Computed values

Lu3ScGe4 in Cm
functional: r²SCAN
volumetric mass density: 8.710 g/cc
mean nearest-neighbour (NN) spacing: 2.744 Å
lattice parameter a: 8.239 Å
b: 7.688 Å
lattice constant c: 5.575 Å
conventional unit cell angle β: 111.7 deg